At the DFT (PBEsol) level, the (10-10) surface of Ti2CoGa3 [P63/mmc] (8.7 Å film) shows a calculated electronic band gap of 0.0 eV.
At the DFT-LDA level, intermetallic BaNi3Zn2 [No. 191] (remark: doubtful: it includes the strain energy of another functional's geometry) shows a ΔH_f of -0.1 eV per atom.